* CaRuF₆ (space group No. 148): r²SCAN abs(CQ) for Ru 278 MHz, highest pure quadrupole resonance frequency of ruthenium 83.5 MHz, principal component of the electric field gradient at the fluorine site 14.2 ×10²¹ V/m², electric field gradient asymmetry η at the fluorine nucleus 0.28
* Mn₄Ni₅Si₃ (space group No. 38): r²SCAN mean Bader basin volume V_Bader of Mn 11.1 Å³, mean Bader basin volume V_Bader of Ni 12.2 Å³, mean Bader basin volume V_Bader of Si 12.9 Å³
* LaPt₄Zn₆ (space group No. 187): r²SCAN absorptive part of the interband relative permittivity at 0.5 eV 133, absorptive part of the interband relative permittivity at 0.75 eV 101, absorptive part of the interband relative permittivity at 1 eV 62, absorptive part of the interband relative permittivity at 1.25 eV 34, absorptive part of the interband relative permittivity at 1.5 eV 26, absorptive part of the interband relative permittivity at 2 eV 18
* SrSi(PO4)2 (space group C2/m): r²SCAN average Bader charge of Sr 1.72 e, average Bader charge of Si 3.38 e, average Bader charge of P 3.91 e, average Bader charge of O -1.62 e